Simulation summary

At the HSE06 level, aluminum-site silver in Al2SbAs (P-4m2) (ordered alloy) shows a nearest-neighbour Ag–As distance, charge state 0 of 2.56 angstrom, an Ag displacement from the ideal lattice site, charge state 0 of 0.14 angstrom, a nearest-neighbour Ag–As distance, charge state -1 of 2.56 angstrom, an Ag displacement from the ideal lattice site, charge state -1 of 0.14 angstrom, a nearest-neighbour Ag–As distance, charge state -2 of 2.56 angstrom and an Ag displacement from the ideal lattice site, charge state -2 of 0.14 angstrom.

At the rev-vdW-DF2 with HSE06 band edges level, lead-site gold in orthorhombic perovskite lead zirconate (Pbam) (4h position coordinated to 8 O (mean distance 2.73 Å), μi referenced to the elemental phases) (remark: not checked against measurements) shows a formation energy with the Fermi level at midgap of 2.87 eV and a most stable charge state with the Fermi level at midgap of -1 e.

At the HSE06 level, Nb on Al's site in alpha-Al2O3 (R-3c) (charge +1, spin 1/2, about C1 symmetry, nucleus: O with 3 Al at 1.84 to 2.01 Å and 1 Nb at 1.99 Å, 1.99 Å from the atom with the most spin) shows an isotropic ¹⁷O hyperfine constant A_iso of -0.91 MHz, an anisotropic ¹⁷O hyperfine coupling constant b (A∥ = a + 2b) of -7.42 MHz, a ¹⁷O NQCC of 1.79 MHz, an asymmetry parameter η of 0.42, a spin density integrated over the atom's Voronoi cell of 0.059 electrons and a local p-channel spin population (PAW-sphere projection) of 0.019 electrons.

According to r²SCAN, a Ga atom (bonded to 5 O at 1.84 to 2.17 Å) in amorphous ternary oxide containing indium and gallium in a mole ratio of 1 to 2 (pristine, quenched model 6) (remark: such values missed their lab check; a learned potential made the glass) has a quadrupole interaction constant C_Q of the ⁷¹Ga nucleus of -12.2 MHz and an electric field gradient asymmetry parameter of 0.55.

According to r²SCAN, aluminum-doped tetragonal ZrO2 (P42/nmc) with a dopant cation fraction of 6.25%, compensating oxygen vacancies at a site fraction of 1.56% and the dopants filling neighboring cation planes one by one along the polar phase's c direction (Zr30Al2O63 periodic cell, no epitaxial constraint, relaxed lattice) (remark: the same calculation in r2SCAN+rVV10 missed its lab check) has a mean strain-clamped static permittivity, electronic plus ionic of 45.2, a smallest principal component of the clamped static dielectric tensor of 19.5, a middle eigenvalue of the static dielectric tensor at fixed strain of 55.7 and a maximum principal static dielectric constant, strain-clamped of 60.3.

According to r²SCAN + T-matrix, oxygen at an interstitial site in aluminum arsenide (net charge -2 e) (remark: not checked against measurements; the defect's scattering is probably a little low; a charged defect's resonance can depend on the cell's size) has a lowest phonon resonance frequency (sharp or broad resonance) in the scattering phase shifts of 3.7 THz.

According to RPBE ΔSCF on r²SCAN+rVV10 geometries, a C atom (in CH3; bonded to 3 H, and to Ti of the surface; one of 2 alike) of the adsorbed product of the step AlMe2* → AlMe* + Me* (earlier: AlMe3 monomer dissociates at its bond to Me) on bare, unpassivated (100) TiN (surface coverage 0.86 nm⁻²) (remark: not checked against measurements; the program warned about the relaxation's electronic state; the product may have lower forms) has a vacuum-referenced C 1s BE shift (adsorbate-free substrate's work function added) from the vapor-phase AlMe3 value for C with bonds to 3 H and Al of -3.94 eV.

According to harmonic transition-state theory on optB88-vdW//rev-vdW-DF2, the reaction Ru(CH2CHCH2)2(cod)* → Ru(cyclo[CCH2CH2CHCHCH2CH2CH])(CH2CHCH2)2* + H* on Ru(0001) precovered with 10.1 H per nm² (1.59 nm² cell, cod: 1,5-cyclooctadiene) (remark: the same calculation in rev-vdW-DF2 missed its lab check on clean surfaces' barriers; the search may have missed a lower arrangement of the layer; may be too fast, as any rise to the separated fragments isn't counted) has a log10 kf(200 °C) in s⁻¹ of 0.4, a log10 kf(300 °C) in s⁻¹ of 2.5 and a log10 kf(400 °C) in s⁻¹ of 4.0.

At the DD-PBE0 on HSE06 geometries level, carbon-site fluorine adjacent to silicon-site vanadium in 4H-silicon carbide (4H, +2 charge state, spin-1, hk configuration (C on h, Si on k), approximate C1 symmetry) shows a total spin-up minus spin-down population of the C atoms of -0.01 electrons, a total spin-up minus spin-down population of the F atoms of 0.05 electrons, a total spin-up minus spin-down population of the Si atoms of 0.10 electrons and a total spin-up minus spin-down population of the V atoms of 1.87 electrons.

At the PBEsol level, a single W adatom on one layer of pseudomorphic Cu on Rh(111) (remark: the added element's arrangement is assumed) shows a distance to the closest Cu atom at the transition state for the easiest surface hop of 2.32 angstrom, a zTS − z_top(clean) for the lowest-barrier hop of 1.54 angstrom, a net atomic charge from Bader analysis at the saddle of the easiest hop of 0.36 e and a Hirshfeld spin moment (absolute value) of the diffusing adatom at the top of the lowest hopping barrier of 1.92 μB.

According to RPBE//rev-vdW-DF2, the reaction NiCp2* → Ni(cyclo[CCHCHCHCH])(Cp)* + H* on Ni/Si-terminated NiSi(111) precovered with 2.6 N(CH3)2 per nm² (periodic surface cell of 1.54 square nanometres) (remark: any barrier to entering the layer is left out) has an apparent activation barrier, referenced to the gas-phase reactant of 1.57 eV.

According to HSE06, a complex of one oxygen vacancy and 2 hydrogen atoms near the interface of Si4O5N2 on Si(001) (depth in Si = 0.6 Å, relative to interface 2) (remark: one site in one model; shallow levels aren't counted; a nearby site is lower; a lower state of another sort isn't counted) has a q for all EF within the Si band gap of 0.00 e.